Computed values

With r²SCAN+rVV10, we obtain for GaN(10-10), with one F on each top Ga and one H on each top N, after adsorbing 4.1 HF per nm² (0.99 nm² cell) (remark: a rebuilt layer, which a real surface needn't reach; from a provisional projection) a mean F-Ga ICOHP (added F bonded to 2 Ga) of -4.21 eV and a mean F-Ga bond order ICOBI (added F bonded to 2 Ga) of 0.37.